Computed values

Task: estimate the r2SCAN result for Fe2Cu2Ba3O5Se2 (I4/mmm).
Answer: magnetic moment 0.00 μB/atom

Task: estimate the r2SCAN result for Al20V2Pr (Fd-3m).
Answer: formation energy -0.21 eV/atom

Q: What does HSE06 give for Cu2In2SiS6 (Cc)?
A: The computed least direct gap is 1.69 eV and the computed band gap with spin-orbit coupling is 1.68 eV.

Task: estimate the r2SCAN result for Al2Fe3Si (P63/mmc).
Answer: formation energy -0.27 eV/atom

Q: What does r2SCAN+rVV10 give for TcBr4 (technetium tetrabromide) (Pbca)?
A: The bulk modulus is 16 GPa.

Task: estimate the r2SCAN result for Zn2Au8Hf (C2/m).
Answer: mean Bader charge (Hf) 1.96 e, mean Bader charge (Au) -0.41 e and mean Bader charge (Zn) 0.66 e

Q: What does r2SCAN+rVV10 give for LaSb3Te6 (P21/m)?
A: The volume is 34.4 Å³/atom.

Task: estimate the r2SCAN result for Al3Au4MgCa2 (P-4m2).
Answer: field gradient Vzz (Ca) 0.82 ×10²¹ V/m², field gradient's asymmetry (Ca) 0.12, quadrupole coupling size (Ca) 0.808 MHz, highest NQR line (Ca) 0.173 MHz, field gradient Vzz (Mg) 0.69 ×10²¹ V/m² and field gradient's asymmetry (Mg) 0.00

Q: What does r2SCAN give for Au3CuLa (Cmcm)?
A: The absorption of a small sphere in water (400 to 700 nm) is 22 μm²/μm³ and the absorption of a small sphere in water (700 to 1350 nm) is 5.5 μm²/μm³.

Task: estimate the r2SCAN result for Zr3Hf3GeSb2 (P-62m).
Answer: states at the Fermi level 0.33 per eV per atom

Task: estimate the r2SCAN+rVV10 result for OsKRbCl6 (P312).
Answer: distance to the next valence band of its spin 0.48 eV

Task: estimate the r2SCAN shifted to the HSE06 gap + spin-orbit coupling result for Hg2PbCs2Te4 (C2/m).
Answer: refractive index at long wavelengths 2.96, electronic permittivity 8.78, refractive index at 589 nm 3.62, birefringence at long wavelengths 0.295, birefringence at 589 nm 0.609 and onset of direct absorption at 1 per μm 1.21 eV